Computed values

bare Ru(0001), (tert-butylimido)tris(dimethylamido)tantalum adsorbed on a full inhibitor layer of butanethiol (bound by BuSH → C4H9S* + ½ H2; 5.7 per nm²), less one molecule per cell,, 1.57 nm² cell by transition-state theory on optB88-vdW//r2SCAN+rVV10 (remark: not checked against measurements; with estimated vibrations) => log10 of the molecular desorption rate constant in s⁻¹ at 150 °C 8.9, log10 of the molecular desorption rate constant in s⁻¹ at 250 °C 11.0, log10 of the molecular desorption rate constant in s⁻¹ at 350 °C 12.4